First-principles data

When a free-standing (001) slab of polar orthorhombic (Pca21) HfO2 with 6 cation layers (P along [001], 1×2 supercell, 2 each of OH⁻ on the (+) polar surface and H⁺ on the (−) polar surface, Hf-site doping with 2 Sm plus 1 O vacancy per 52 Å² supercell, Sm in cation layer 1 counted from the (−) surface) is calculated with one-shot HSE06 on r²SCAN+rVV10 orbitals and geometries (remark: the same calculation in r2SCAN+rVV10 missed its lab check; the doped film is only metastable with the dopants in the middle; includes a rearrangement of a face with the dopants in the middle), the E_seg relative to the middle of the film (negative means favorable) is -0.429 eV per Sm.
When a free-standing (100) film of 6 cation layers cut from polar orthorhombic (Pca21) Hf0.5Zr0.5O2 (polar axis c, Hf and Zr in alternate planes, 1×2 cell, bare, doped with 2 Sm for Hf and 1 O vacancy per 51 Å² cell, dopants in the outermost cation layer at the face with the lower vacuum level before doping) is calculated with PBEsol on r²SCAN+rVV10 geometries (remark: the same calculation in r2SCAN+rVV10 missed its lab check; the doped film is only metastable; the doped film is only metastable with the dopants in the middle; includes a rearrangement of a face with the dopants in the middle), the E_seg relative to the middle of the film (negative means favorable) is -0.667 eV per Sm.